Computed values

- corundum (Al2O3), complex of a Mg-for-Al substitution and an Y-for-Al substitution, charge 0, spin 1/2, about C1 symmetry, nucleus: O with 2 Al at 1.85 to 1.92 Å, 1 Mg at 2.00 Å and 1 Y at 2.11 Å, 2.22 Å from the atom with the most spin: DFT-HSE06 isotropic ¹⁷O hyperfine coupling a -60.9 MHz, axial ¹⁷O hyperfine coupling b (A∥ = a + 2b) -48.5 MHz, quadrupole coupling eQVzz/h of ¹⁷O -4.79 MHz, field-gradient asymmetry η 0.88, net spin on the atom (in its Voronoi cell) 0.288 electrons, net s spin on the atom (in its PAW sphere) 0.009 electrons
- HfO2 (Pca21), Al on Hf's site next to F on O's site, charge +1, spin 1/2, on the O site with 3 Hf at a mean 2.10 Å, about C1 symmetry, nucleus: O with 3 Hf at 2.01 to 2.21 Å, 2.78 Å from the atom with the most spin: DFT-HSE06 (remark: a lower, rearranged state exists; the electron may be partly the host's own) isotropic ¹⁷O hyperfine coupling a -6.44 MHz, axial ¹⁷O hyperfine coupling b (A∥ = a + 2b) -5.49 MHz, quadrupole coupling eQVzz/h of ¹⁷O 1.76 MHz, field-gradient asymmetry η 0.39, net spin on the atom (in its Voronoi cell) 0.030 electrons, net s spin on the atom (in its PAW sphere) 0.001 electrons
- monoclinic ZrO2, complex of a Si-for-Zr substitution and the O vacancy, charge -1, spin 1/2, on the O site with 3 Zr at a mean 2.09 Å, about C1 symmetry, nucleus: O with 1 Si at 1.69 Å and 2 Zr at 2.10 to 2.22 Å, 1.69 Å from the atom with the most spin: r²SCAN on HSE06 geometries (remark: in a test radical the isotropic part was over 25% off the all-electron value) isotropic ¹⁷O hyperfine coupling a -30.3 MHz, axial ¹⁷O hyperfine coupling b (A∥ = a + 2b) -6.01 MHz
- β-Ga2O3 (C2/m, No. 12), complex of a Ca-for-Ga substitution and a F-for-O substitution, charge +1, spin 1/2, on the O site with 3 Ga at a mean 1.91 Å and the Ga site with 6 O at a mean 2.00 Å, about C1 symmetry, nucleus: O with 3 Ga at 1.86 to 1.95 Å, 2.78 Å from the atom with the most spin: r²SCAN on HSE06 geometries (remark: in a test radical the isotropic part was over 25% off the all-electron value) isotropic ¹⁷O hyperfine coupling a -8.48 MHz, axial ¹⁷O hyperfine coupling b (A∥ = a + 2b) -9.79 MHz
- MgO, complex of a Ga-for-Mg substitution and a Sc-for-Mg substitution, charge -1, spin 1/2, about C2v symmetry, nucleus: O with 5 Mg at 2.07 to 2.12 Å and 1 Sc at 2.32 Å, 2.32 Å from the atom with the most spin, mean of 2 alike: r²SCAN on HSE06 geometries (remark: in a test radical the isotropic part was over 25% off the all-electron value) isotropic ¹⁷O hyperfine coupling a -0.12 MHz, axial ¹⁷O hyperfine coupling b (A∥ = a + 2b) -0.75 MHz
- alpha-quartz GeO2 (P3121), F on O's site next to interstitial H, charge +1, spin 1/2, about C1 symmetry, nucleus: O with 2 Ge at 1.76 Å, 1.76 Å from the atom with the most spin: DFT-HSE06 (remark: this charge is never the stable one) isotropic ¹⁷O hyperfine coupling a -56.5 MHz, axial ¹⁷O hyperfine coupling b (A∥ = a + 2b) -19.4 MHz, quadrupole coupling eQVzz/h of ¹⁷O -6.58 MHz, field-gradient asymmetry η 0.88, net spin on the atom (in its Voronoi cell) 0.110 electrons, net s spin on the atom (in its PAW sphere) 0.007 electrons
- HfZrO4 (Pc, No. 7), complex of a La-for-Hf substitution and an Y-for-Zr substitution, polar orthorhombic phase, Hf and Zr in alternate (001) planes, charge -1, spin 1/2, about C1 symmetry, nucleus: O with 1 Hf at 2.02 Å, 1 Zr at 2.15 Å, 1 O at 2.28 Å and 1 La at 2.53 Å, 2.28 Å from the atom with the most spin: DD-PBE0 on HSE06 geometries (remark: this charge is never the stable one; the defect's images may have set the spin's place) isotropic ¹⁷O hyperfine coupling a -43.7 MHz, axial ¹⁷O hyperfine coupling b (A∥ = a + 2b) -64.9 MHz, quadrupole coupling eQVzz/h of ¹⁷O -6.56 MHz, net spin on the atom (in its Voronoi cell) 0.404 electrons
- HfSiO4 (I4_1/amd, No. 141), complex of a La-for-Hf substitution and a P-for-Si substitution, charge -1, spin 1/2, about C1 symmetry, nucleus: O with 1 P at 1.68 Å and 2 Hf at 2.11 to 2.18 Å, 1.68 Å from the atom with the most spin: PBEsol on HSE06 geometries (remark: this charge is never the stable one) isotropic ¹⁷O hyperfine coupling a -118 MHz, axial ¹⁷O hyperfine coupling b (A∥ = a + 2b) -22.5 MHz, quadrupole coupling eQVzz/h of ¹⁷O -4.09 MHz, net spin on the atom (in its Voronoi cell) 0.150 electrons
- alpha-quartz SiO2, complex of a Hf-for-Si substitution and a Zr-for-Si substitution, charge -1, spin 1/2, about C1 symmetry, nucleus: O with 1 Si at 1.59 Å and 1 Hf at 1.95 Å, 4.65 Å from the atom with the most spin: DFT-HSE06 (remark: a lower, rearranged state exists) isotropic ¹⁷O hyperfine coupling a -20.3 MHz, axial ¹⁷O hyperfine coupling b (A∥ = a + 2b) -2.81 MHz, quadrupole coupling eQVzz/h of ¹⁷O -2.82 MHz, field-gradient asymmetry η 0.18, net spin on the atom (in its Voronoi cell) 0.018 electrons, net s spin on the atom (in its PAW sphere) 0.002 electrons
- cubic Y2O3 (Ia-3, No. 206), complex of a Ge-for-Y substitution and a N-for-O substitution, charge +1, spin 1/2, on the Y site with 6 O at a mean 2.28 Å, about C1 symmetry, nucleus: O with 4 Y at 2.22 to 2.36 Å, 3.16 Å from the atom with the most spin: PBEsol on HSE06 geometries isotropic ¹⁷O hyperfine coupling a -4.91 MHz, axial ¹⁷O hyperfine coupling b (A∥ = a + 2b) -4.21 MHz, quadrupole coupling eQVzz/h of ¹⁷O 0.92 MHz, net spin on the atom (in its Voronoi cell) 0.027 electrons